First-principles data

Formula & Space group & Case & Functional & γ$_{surf}$ [J/m^2] \\
\hline
Ba12HgPt5O18 & P-1 & (001) surface & r2SCAN & 0.52 \\